Compound, Space group, Case, Functional, Remark, Result
Hf3IrHg2Al3, P-62m, at 12 GPa, vdW-DF2, -, density of states within about 0.2 eV of the Fermi energy 0.326 states/eV per atom
Pb₄CdS₂Se₃, "R3m, rhombohedral", -, GW (G0W0 from r2SCAN), -, calculated VBM–CBM gap 0.85 eV
CoAg7, Fm-3m, -, MS1, not the ground state, net magnetization 0.23 Bohr magnetons per atom
double perovskite Ba₂MgUO₆, -, -, PBEsol+D4, -, mean high-frequency relative permittivity 4.403; static refractive index n(0) averaged over directions 2.098; Δn (n_e − n_o) 0.000